Simulation summary

r2SCAN+rVV10 predicts that ScBr2F (Immm) has a heat of formation of -2.73 eV/atom. DFT (r2SCAN) gives PtNiMn2Sb2 (P-4m2) a D_calc of 9.07 g/cm³, an E_hull (compound itself excluded from the hull) of 9 meV per atom, an energy of cohesion of 4.13 eV/atom and a Fermi-level density of states of 0.30 per eV per atom. PBE0 predicts that AlLuF6 (Fm-3m) has a heat of formation of -4.00 eV/atom. r2SCANh predicts that BiAgS2 (R-3m) has a computed bandgap energy of 1.23 eV. When BiAgS2 (phase not stated) is measured, the band gap is 0.9 eV (reflectivity). r2SCAN+U+rVV10 gives MnAgLiBr4 (P2/m) a mean atomic volume of 24.7 A^3/atom. DFT (r2SCAN) gives AuCrS2 (P63/mmc) a ferromagnetic stabilization energy relative to the lowest competing magnetic order of -8 meV per magnetic atom. hybrid DFT (HSE06) predicts that La3N2Br3 (C2/m) has a computed min. direct gap of 2.79 eV and a D_calc of 4.99 g/cm³. DFT (r2SCAN) predicts that NiRb3O2 (P42/mnm) has a D_calc of 4.00 g/cm³, an E_hull (compound itself excluded from the hull) of -26 meV per atom and an energy of cohesion of 3.21 eV/atom. r2SCAN+U with spin-orbit coupling predicts that perovskite CrTlO3 has a canting angle of 0.68 ° and a weak ferromagnetic component of the moment per magnetic ion of 0.033 μB. r2SCAN with spin-orbit coupling predicts that CdTlSbTe3 (Cc) has a valley splitting at the valence band maximum (r2SCAN) of 39 meV. G0W0 with spin-orbit coupling predicts that AgNO2 (Imm2) has a computed bandgap energy of 3.55 eV. DFT (r2SCAN) predicts that Re2SrSi2 (I4/mmm) has a D_calc of 9.34 g/cm³, an energy of cohesion of 5.50 eV/atom and a Fermi-level density of states of 0.61 per eV per atom. r2SCAN+rVV10 gives BaNbO2F3 (P4/nmm) a mean atomic volume of 13.7 A^3/atom. r2SCAN+rVV10 predicts that SnCsAs (Pnma) has a heat of formation of -0.51 eV/atom. r2SCAN+U gives NbV4O5 (C2/m) a D_calc of 5.99 g/cm³. r2SCAN+rVV10 gives SrIn2Ta2O7 (C2/m) a magnetic moment of 0.00 μ_B/atom.